bare InP(110) surface, reaction GeH4(g) → GeH3* + H* (dissociative adsorption; GeH3 goes to the In atom and H to the P atom) at two bonded surface atoms (bare In and bare P), 1.47 nm² supercell by r2SCAN+rVV10 → length of the new Ge-In bond in the product 2.60 Å, length of the new H-P bond in the product 1.42 Å